crystal	space group	case	theory	formation energy [eV]
YCu2ScTe4	No. 156	neutral vacancy on the Cu sublattice (V_{Cu}), under copper-rich conditions	r²SCAN+rVV10	-0.3
Bi2SbSe3	P-3m1	neutral Bi vacancy, Bi-rich	r²SCAN+rVV10	1.4
Sc2Mg2Ag	No. 139	neutral vacancy on the Sc sublattice (V_{Sc}), under scandium-rich conditions	r2SCAN meta-GGA	1.4
Ca4Ag3Zn	No. 25	neutral vacancy on the Zn sublattice (V_{Zn}), under zinc-rich conditions	r2SCAN meta-GGA	0.7
Hf3ZrO8	P-4m2	neutral O vacancy, O-rich	r2SCAN meta-GGA	6.8
K2(H3PO4)(SeO4)	No. 7	neutral vacancy on the O sublattice (V_{O}), under oxygen-rich conditions	HSE06 hybrid DFT	0.9
La3MnGaS7	P63	neutral Ga vacancy, Ga-rich	r2SCAN meta-GGA	4.7
Tl2Pb2Se3	No. 12	neutral vacancy on the Se sublattice (V_{Se}), under selenium-rich conditions	r²SCAN+rVV10	2.1
Zn2BeO3	Imm2	neutral Zn vacancy, Zn-rich	r²SCAN+rVV10	6.0
ScTaO4	C2/m	neutral Ta vacancy, Ta-rich	r2SCAN meta-GGA	14.5
Bi5TiNbWO15	No. 9	neutral vacancy on the O sublattice (V_{O}), under oxygen-rich conditions	r2SCAN meta-GGA	3.8
RbCu2TaTe4	No. 40	neutral vacancy on the Cu sublattice (V_{Cu}), under copper-rich conditions	r²SCAN+rVV10	1.0
Cs2Ag2ZrTe4	No. 21	neutral vacancy on the Ag sublattice (V_{Ag}), under silver-rich conditions	r²SCAN+rVV10	1.3
Rb3Y(BO3)2	P-3m1	neutral B vacancy, B-rich	r2SCAN meta-GGA	9.8
TlIn5Se7	P21/m	neutral Tl vacancy, Tl-rich	r²SCAN+rVV10	1.2
Sr3Cu2Sc2O5S2	No. 139	neutral vacancy on the O sublattice (V_{O}), under oxygen-rich conditions	r2SCAN meta-GGA	6.5